Calculated properties

HISS run on tetragonal MgSc3Pt2 (P4/mmm) finished: bulk modulus = 95 GPa
HSE06+D3(BJ) run on ZrSe2 (R3m) finished: calculated band gap = 0.59 eV; vs expt.: ZrSe2 (P-3m1): optical gap = 1.2 eV (nominal composition, actually Se-deficient, optical measurements)
HSE06 run on BaAg3Ge (I4mm) finished: density of states within about 0.2 eV of the Fermi level = 0.331 states/eV per atom, shear modulus (Hill average) = 19.51 GPa, Young's modulus (Hill average) = 52.06 GPa, elastic constant C11 = 109.0 GPa, elastic constant C12 = 11.67 GPa, elastic constant C13 = 37.31 GPa
MACE-MPA-0+D3(BJ) (machine-learned potential) run on Lu2YBiO6 (R3) finished: elastic constant C44 = 65.17 GPa, Poisson's ratio (Hill average) = 0.309, longitudinal speed of sound in a polycrystal = 5.088 km/s, transverse speed of sound in a polycrystal = 2.675 km/s, elastic Debye temperature = 365.9 K